Computed values

Formula & Theory & Remark & Site-to-site jump frequency per path along the second-easiest direction at 25 °C [s⁻¹] & Site-to-site jump frequency per path along the second-easiest direction at 100 °C [s⁻¹] & Site-to-site jump frequency per path along the second-easiest direction at 250 °C [s⁻¹] & Site-to-site jump frequency per path along the second-easiest direction at 400 °C [s⁻¹] \\
\hline
single Cr adatom on clean AlN(10-10) & transition-state theory on r2SCAN+rVV10 & this method missed its lab check on barriers; assumes that the spin changes freely along the path & 0.00016 & 0.37 & 2600 & 350000 \\